Simulation summary

Q: What does DFT (PBEsol) give for orthorhombic Mn2YGe2 [Fmmm, no. 69]?
A: The magnetic moment is 0.79 μB/atom.

Q: What does DFT (PBEsol) give for a sheet of W2S3Se [Pc] (1 layer)?
A: The calculated direct gap Eg,dir is 1.851 eV.

Q: What does SevenNet-l3i5 (machine-learned potential) give for trigonal Cu2Ni7 [P-31m, no. 162]?
A: The wavenumber of the lowest-lying optical phonon at the Brillouin zone centre (negative if imaginary) is 96.90 cm⁻¹.

Q: What does DFT (r2SCAN) give for Mg2Ga [P31m]?
A: The average DOS within approximately ±0.4 eV of the Fermi level is 0.308 states/eV per atom.

Q: What does MS0 give for a Ca-for-Ba substitution in monoclinic SnMgBaAs2 [Cc, no. 9] (1 out of 6) (remark: doubtful: it includes the strain energy of another functional's geometry)?
A: The ΔE_sub is 0.69 eV.

Task: estimate the DFT (r2SCAN) result for ZnCdSn2As3Sb [P1].
Answer: unit-cell parameter a 6.106 angstrom, lattice parameter b 6.119 angstrom, lattice parameter c 7.419 angstrom, crystal density 5.579 g/cm³, average nearest-neighbor distance 2.561 angstrom and average bond length from Cd to its 4 closest atoms 2.685 angstrom

Q: What does MGGAC give for a S-for-N substitution (site 1 of 3) in orthorhombic CrMg2SrN4 [Pmn21, no. 31] (1 out of 16) (remark: doubtful)?
A: The calculated largest energy gap near the Fermi level is 1.170 eV.

Task: estimate the DFT (r2SCAN) result for a (101)-oriented surface of tetragonal CoIrTa4 [P4/mcc, no. 124] (3.9-Å-thick slab).
Answer: average DOS within approximately ±0.2 eV of the Fermi level 1.117 states/eV per atom

Q: What does DFT (r2SCAN) give for Rb4SSe [P4/mmm]?
A: The electron band mass is 0.34 m_0.

Task: estimate the DFT (PBEsol) result for monoclinic Zn3Cd3Te2S2Se2 [Cm, no. 8].
Answer: Debye temperature (elastic) 219.0 K

Q: What does SCAN+rVV10 give for a Na-for-Mg substitution in cubic ordered Mg0.75Hg0.25S [P-43m, no. 215] (1 out of 12) (remark: doubtful: it includes the strain energy of another functional's geometry)?
A: The ΔE_sub is 2.79 eV.

Q: What does SevenNet-0 (machine-learned potential) give for Lu2Zr2O7 [C2/m]?
A: The atomic volume is 16.1 Å3/atom.